Formula	Symmetry	Case	Functional	Remark	Result	measured
ScPtCu₂	Pmmn	-	r2SCAN	-	E_form -0.6 eV/atom	-
ordered Hg₀.₅Zn₀.₅Se	R3m	-	r2SCAN+rVV10	-	magnetic moment per atom 0.0 μB/atom	-
LaAuTl₂	I4/mmm	-	linear response in r2SCAN	-	dimensionless e-ph coupling constant 0.81	-
Cu₂HgSiS₄	Pmn2₁	temperature: 300, mass of: Hg, mass: 112.4	Boltzmann equation in r2SCAN, with Hg's mass set to 112.4	-	orientation-averaged phonon thermal conductivity at 300 K from the Boltzmann transport equation using r²SCAN and a modified mass for one element 1.85 W/mK; largest eigenvalue of κ_lat (r2SCAN, phonon BTE, T = 300 K, one element's mass altered) 2.07 W/mK; minimum over directions of the lattice thermal conductivity κl at 300 K from r2SCAN Boltzmann transport with mass substitution on one element 1.63 W/mK; ratio of maximum to minimum directional lattice thermal conductivity at 300 K from the Boltzmann transport equation with r2SCAN and an altered atomic mass for one element 1.27; direction-averaged κL at 300 K without isotope scattering (r2SCAN phonon BTE, modified atomic mass for one element) 1.85 W/mK; average phonon linewidth-to-frequency ratio at 300 K from the r2SCAN Boltzmann transport equation with the mass of one element modified 4.18 %	-
ZrNi₄In	F4̄3m	-	r2SCAN	the magnetic order is undecided	maximum on-site magnetic moment 0.08 μB; magnetization 0.04 T; magnitude of the spin polarization at the Fermi level 19 %; energy of the lowest non-ferromagnetic order relative to the ferromagnetic state 0.0 meV per magnetic atom	-
Y2GeCl2	R-3m	-	r2SCAN+D4	-	atomic volume 27 Å3/atom	-
zinc indium selenide	I4̄	-	HSE06	-	calculated energy band gap 1.9 eV	band gap 1.82 eV (defect chalcopyrite, 298 K)
monoclinic lanthanum tantalate	P2₁/c	-	HSE06	-	magnetic moment per atom 0.0 μB/atom	-